F on O's site in amorphous In-Ga oxide (In:Ga = 1:5), at an O site originally bonded to Ga at 1.87 Å, Ga at 1.94 Å, In at 2.16 Å by HISS (remark: a learned potential made the glass; not checked against measurements; one site in one model) → ΔE for filling V_O with ½F2 (q = 0 → +1, EF = E_CBM, negative if favorable) -3.98 eV, ΔE for filling V_O with ½F2 (q = +2 → +1, EF = E_CBM, negative if favorable) -5.63 eV
(10-10) slab in vacuum with 6 cation layers cleaved from bulk wurtzite AlN (space group P6_3mc), 2×1 cell, with 3 H2O taken up on each face per 31 Å² cell by LDA on r²SCAN+rVV10 geometries (remark: not checked against measurements; some molecules are loosely bound and turn easily; sensitive to the arrangement of H) → abs(E_vac(top face) − E_vac(bottom face)) 0.00 eV
amorphous SiO2 with 4.1 OH per nm², carrying the product of O-H* + Mo(C6H6)2 → O-Mo(C6H6)(C6H6·H)*, H2 adsorbed, 1.45 nm² cell by transition-state theory on HSE06-D3(BJ)//r²SCAN+rVV10 (remark: not checked against measurements; one patch of a glass that a learned potential made; the precursor's own reaction is doubtful; the slab has a lower form) → log10(k_des/s⁻¹) for molecular desorption at 350 °C 13.1, log10(k_des/s⁻¹) for molecular desorption at 450 °C 13.1
the reaction Ru(C6H6)(tmm)* + O* → Ru(tmm)* + cyclo[CH(O)CHCHCHCHCH]* on Ru(0001), tmm: trimethylenemethane by RPBE//rev-vdW-DF2 (remark: only an estimate, as no saddle converged) → activation barrier with respect to the separately adsorbed reactants 1.28 eV
sapphire (Al2O3), complex formed by carbon incorporated on the aluminum sublattice and the hydrogen interstitial, charge +2 by DFT (r2SCAN) → QTAIM charge of a single O atom 5.0 Å away from the defect centre -1.57 e, QTAIM charge of a single O atom 6.0 Å away from the defect centre -1.69 e, average Bader charge of 2 O atoms 6.1 Å from the defect center -1.69 e
gas-phase dissociative ionization e⁻ + ReMe3 → ReMe2 + CH3⁺ + 2 e⁻ by r²SCAN-D4//ωB97X-D3(BJ) (remark: not checked against measurements) → Eth (thermochemical, 0 K) 12.94 eV
SiH2(OH)–OSiH3 + H2O reaction in aqueous solution (Si–O cleavage, cluster model of hydrogen silsesquioxane), 3 further explicit waters, in pure water, associative path by PBE0-D3(BJ)/SMD//B3LYP-D4 (remark: this method missed its lab check) → G_rel of the reactant complex (RC) at 25 °C, with the infinitely separated reactants set to zero 12.9 kJ mol⁻¹, free energy ΔG of the reaction intermediate referenced to infinitely separated reactants (adduct, 25 °C) 77.4 kJ mol⁻¹, Gibbs free energy of the product complex relative to the separated reactants at 25 °C 19.3 kJ mol⁻¹
wurtzite InN in P63mc, nickel interstitial, with chemical potentials relative to the elements of -0.6 eV for Ni by r²SCAN with HSE06 band edges (remark: an unsure finite-size correction; a lower state may be missing; not checked against measurements) → E_f(q = +2, EF = E_VBM) 0.97 eV, formation energy ΔEf with the Fermi level at the center of the bandgap 1.65 eV